Calculated properties

Q: What does LAK on r2SCAN geometries give for 3.0×10²¹ cm⁻³ P-doped SiC (polytype 4H, P63mc, Si-site dopant fraction 6.25%) (dopants: neutral and periodic, site: quasi-cubic, neighbors: 4 C, lattice: undoped r2SCAN, site symmetry: 3m, SOC: off) (remark: the same calculation in HSE06 missed its lab check; another form is close in energy, and other methods may prefer it)?
A: The conduction-electron optical mass m_opt is 0.529 m_0 and the unscreened plasma energy ħω_p is 2.81 eV.